Simulation summary

| Crystal | Space group | Functional | Largest atomic moment [μB] | Magnetisation [T] | Lead of parallel spins over the best other order [meV per magnetic atom] |
|---|---|---|---|---|---|
| CrP<sub>2</sub>O<sub>7</sub> | P2<sub>1</sub> | r2SCAN+U | 1.76 | 0.19 | 4 |